First-principles data

We ran DFT (LDA) on γ-TiFeH2 [Cmmm, no. 65] (remark: doubtful) and found that its density of electronic states g(E) within roughly 0.2 eV on either side of the Fermi level is 0.706 states/eV per atom. We ran DFT-PBE on hexagonal CoAl [P-6m2, no. 187] and found that its density of electronic states g(E) within roughly 0.2 eV on either side of the Fermi level is 0.641 states/eV per atom, its mean magnitude of the group velocity on the Fermi surface is 4.481 10⁵ m/s, its spin polarization around the Fermi energy is -21.25 %, its largest single-site spin moment (m_max) is 0.715 Bohr magnetons, its direction-averaged Drude plasma frequency is 5.929 eV and its ħω_p,ab is 4.320 eV. When orthorhombic TaTi3Si4 [Pmmm, no. 47] is calculated with revTPSS, the density of electronic states g(E) within roughly 0.2 eV on either side of the Fermi level is 0.565 states/eV per atom. We ran DFT-r2SCAN on orthorhombic W2IrPt [Pmm2, no. 25] (+2% uniaxial strain parallel to [010]) and found that its density of electronic states g(E) within roughly 0.2 eV on either side of the Fermi level is 0.464 states/eV per atom, its mean magnitude of the group velocity on the Fermi surface is 5.722 10⁵ m/s, its total energy per atom referenced to zero strain is 10.10 meV per atom and its σ (uniaxial, tension positive) is 10.76 GPa. We ran DFT-PBE on rhombohedral CoCu [R-3m, no. 166] (-1.5% uniaxial strain parallel to [11-20]) and found that its density of electronic states g(E) within roughly 0.2 eV on either side of the Fermi level is 0.930 states/eV per atom, its mean magnitude of the group velocity on the Fermi surface is 3.530 10⁵ m/s, its spin polarization around the Fermi energy is -64.10 %, its largest single-site spin moment (m_max) is 1.601 Bohr magnetons, its total energy per atom referenced to zero strain is 2.017 meV per atom and its σ (uniaxial, tension positive) is -3.785 GPa. We ran DFT-PBE on SrHfSb6 [Cm] (at 1.5 GPa) and found that its density of electronic states g(E) within roughly 0.2 eV on either side of the Fermi level is 0.463 states/eV per atom. We ran DFT-PBEsol on FeB-type HfSi [Pnma] (-2% biaxial strain in the (001) plane) and found that its density of electronic states g(E) within roughly 0.2 eV on either side of the Fermi level is 0.242 states/eV per atom. When theta-TaN [P-6m2] (-1% biaxial strain in the (0001) plane) is calculated with LAK, the density of electronic states g(E) within roughly 0.2 eV on either side of the Fermi level is 0.022 states/eV per atom, the total energy per atom referenced to zero strain is 5.935 meV per atom and the direction-averaged in-plane stress σ_ip (positive for tension) is -8.527 GPa. We ran DFT-PBEsol on trigonal Ag2CuSn [P3m1, no. 156] (remark: doubtful) and found that its density of electronic states g(E) within roughly 0.2 eV on either side of the Fermi level is 0.310 states/eV per atom. We ran PBE+D3(BJ) on HfTaSnS6 [P3m1] and found that its density of electronic states g(E) within roughly 0.2 eV on either side of the Fermi level is 0.256 states/eV per atom. We ran DFT-r2SCAN on Ni3Al4 [C2/m] and found that its density of electronic states g(E) within roughly 0.2 eV on either side of the Fermi level is 0.474 states/eV per atom. We ran DFT-PBE on hexagonal KGeSbBr2 [P-6m2, no. 187] (under 1.5 GPa pressure) (remark: doubtful: the k-mesh, or the interpolation on it, may be too coarse) and found that its density of electronic states g(E) within roughly 0.2 eV on either side of the Fermi level is 1.139 states/eV per atom.